DFT results

When NH4CH2O2N (space group Ibam) is calculated with r2SCAN+rVV10, the heat of formation is -0.73 eV per atom. When SrCuCr2O8 (space group P-1) is calculated with r2SCAN+U, the NN Cr–O separation is 1.62 Å, the NN Cu–O separation is 1.96 Å and the NN Sr–O separation is 2.74 Å. We ran r2SCAN meta-GGA on Y2Au4ZnIn (space group P4/mmm) and found that its average atomic basin volume of yttrium from Bader analysis is 14.2 Å^3, its average atomic basin volume of gold from Bader analysis is 24.8 Å^3, its average atomic basin volume of zinc from Bader analysis is 14.9 Å^3 and its average atomic basin volume of indium from Bader analysis is 19.6 Å^3. We ran r2SCAN meta-GGA on CaLa8Rh4 (space group C2/m) and found that its N(EF) is 0.81 per eV per atom. We ran r2SCAN+rVV10 shifted to the HSE06 gap on CaAu2GeS4 (space group I222) and found that its calculated absorption edge offset above Eg is 1.01 eV, its energy at which direct absorption first reaches 10 per micrometre is 3.38 eV, its direct contribution to the absorption coefficient at 589 nm is 0.00 per μm and its theoretical maximum power conversion efficiency of a 0.5 μm thick solar cell from direct absorption is 8.2 %. We ran r2SCAN meta-GGA on Sr2ZnRuO5 (space group Cmc21) and found that its average Bader charge of Sr is 1.59 e, its average Bader charge of Zn is 1.24 e, its average Bader charge of Ru is 1.71 e and its average Bader charge of O is -1.23 e. We ran r2SCAN meta-GGA on BaYZn2Ge2 (space group P63/mmc) and found that its electric field gradient Vzz at Ba is -6.81 ×10²¹ V/m², its asymmetry parameter η of the Ba EFG tensor is 0.00, its unsigned quadrupole coupling constant (QCC) of Ba is 38.8 MHz, its highest NQR transition frequency for Ba is 19.4 MHz, its electric field gradient Vzz at Y is 1.03 ×10²¹ V/m² and its asymmetry parameter η of the Y EFG tensor is 0.00. We ran r2SCAN+rVV10 on Sr(ClO4)2·9H2O (space group Cmcm) and found that its electron effective mass along c is 0.52 m_e, its conduction-band effective mass along b is 0.54 m_e and its electron mass parallel to the a-axis is 0.58 m_e.